formula & system & functional & remark & result \\
\hline
free-standing (100) slab of polar orthorhombic (Pca21) HfO$_{2}$ with 6 cation layers & polar axis [001], HCl-covered surfaces (1 HCl/25 Å² each) & r2SCAN+rVV10 & not checked against measurements & cation layer 1–2 spacing (surface layer = 1, avg. of both sides) 2.627 Å; cation layer 2–3 spacing (surface layer = 1, avg. of both sides) 2.624 Å; cation layer 3–4 spacing (surface layer = 1, avg. of both sides) 2.621 Å \\
free-standing (110) slab of monoclinic (P21/c) Hf$_{0.5}$Zr$_{0.5}$O$_{2}$ with 8 cation layers & alternate-plane Hf/Zr ordering, ε$_{biaxial}$ = -3%, bare surfaces & r2SCAN+rVV10 & not checked against measurements & interlayer spacing between cation layers 1 and 2 (numbered from the surface with the higher vacuum level) 1.349 Å; interlayer spacing between cation layers 2 and 3 (numbered from the surface with the higher vacuum level) 2.248 Å; interlayer spacing between cation layers 3 and 4 (numbered from the surface with the higher vacuum level) 1.514 Å; interlayer spacing between cation layers 4 and 5 (numbered from the surface with the higher vacuum level) 2.152 Å; interlayer spacing between cation layers 5 and 6 (numbered from the surface with the higher vacuum level) 1.513 Å; interlayer spacing between cation layers 6 and 7 (numbered from the surface with the higher vacuum level) 2.245 Å \\
free-standing (111) slab of polar orthorhombic (Pca21) ZrO$_{2}$ with 5 cation layers & polarization axis c, -3% applied biaxial strain, 1 OH⁻ bound to the positively poled surface and as many H⁺ to the negatively poled one per 43 Å² cell & r2SCAN+rVV10 & not checked against measurements & cation layer 1–2 spacing (numbering from the +P face) 3.044 Å; cation layer 2–3 spacing (numbering from the +P face) 3.031 Å; cation layer 3–4 spacing (numbering from the +P face) 3.049 Å; cation layer 4–5 spacing (numbering from the +P face) 3.040 Å \\
a free-standing (101) film of 6 cation layers cut from rutile (P42/mnm) SnO2 & with 1 NH3 taken up on each face per 27 Å² cell & r2SCAN+rVV10 & not checked against measurements & cation layer 1–2 spacing (surface layer = 1, avg. of both sides) 2.614 Å; cation layer 2–3 spacing (surface layer = 1, avg. of both sides) 2.666 Å; cation layer 3–4 spacing (surface layer = 1, avg. of both sides) 2.648 Å \\
free-standing wurtzite (P6_3mc) ZnO(0001) slab with 3 cation layers & 2×2 slab, F⁻ on the positive side and H⁺ on the negative side, each at a coverage of 2 per 36 Å² & r2SCAN+rVV10 & not checked against measurements & cation layer 1–2 spacing (numbering from the +P face) 2.600 Å; cation layer 2–3 spacing (numbering from the +P face) 2.608 Å \\
free-standing TiO$_{2}$ in the rutile structure (P42/mnm, (101) slab, thickness = 6 cation layers) & 2×1 supercell, 2 HF adsorbed on each surface per 50 Å² cell & r2SCAN+rVV10 & not checked against measurements & cation layer 1–2 spacing (surface layer = 1, avg. of both sides) 2.448 Å; cation layer 2–3 spacing (surface layer = 1, avg. of both sides) 2.526 Å; cation layer 3–4 spacing (surface layer = 1, avg. of both sides) 2.447 Å \\